{"compound": "ScCrC₂", "space_group": "P4/nmm, no. 129", "method": "PBEsol", "density of states N(E) averaged over approximately EF ± 0.2 eV [states/eV per atom]": 0.548, "Voigt–Reuss–Hill shear modulus [GPa]": 81.12, "Hill-averaged Young's modulus [GPa]": 215.5, "single-crystal elastic constant C11 [GPa]": 291.9, "single-crystal elastic constant C12 [GPa]": 217.5, "single-crystal elastic constant C13 [GPa]": 93.79}
{"compound": "Mo₃GaC₂", "space_group": "P6₃/mmc, no. 194", "method": "OFR2", "density of states N(E) averaged over approximately EF ± 0.4 eV [states/eV per atom]": 0.680}
{"compound": "Nb₂FeNi₉", "space_group": "P4/mmm, no. 123", "method": "HSE06", "net spin moment [μ_B/atom]": 0.5}
{"compound": "Cu₂SnTe₃", "space_group": "Imm2, no. 44", "system": "biaxially strained by +1.5% in the (010) plane, cell otherwise fixed", "method": "PBEsol", "density of states N(E) averaged over approximately EF ± 0.2 eV [states/eV per atom]": 0.167, "elastic strain energy [meV per atom]": 4.793, "mean in-plane stress σ∥ (positive = tensile) [GPa]": 1.756}
{"compound": "NbTe₄", "space_group": "P4/mcc, no. 124", "system": "+2.25% [001] uniaxial strain", "method": "rSCAN", "calculated band gap Eg [eV]": 0.0, "experiment": "unstrained NbTe4 (P4/mcc): band gap 0 eV (metallic, no gap)"}
{"compound": "LiZrPd₂", "space_group": "P6₃/mmc, no. 194", "method": "HSE06", "density of states N(E) averaged over approximately EF ± 0.2 eV [states/eV per atom]": 0.441, "Voigt–Reuss–Hill shear modulus [GPa]": 41.53, "Hill-averaged Young's modulus [GPa]": 111.6, "single-crystal elastic constant C11 [GPa]": 162.7, "single-crystal elastic constant C12 [GPa]": 90.04, "single-crystal elastic constant C13 [GPa]": 88.55}
{"compound": "Al₂PAs", "space_group": "P3̄m1, no. 164", "method": "r²SCAN", "heat of formation [eV/atom]": -0.4}
{"compound": "TlSe-type InGaSe2", "space_group": "I4/mcm", "system": "+3.6% biaxial strain in the (001) plane", "method": "PBEsol", "elastic strain energy [meV per atom]": 11.09, "mean in-plane stress σ∥ (positive = tensile) [GPa]": 1.871}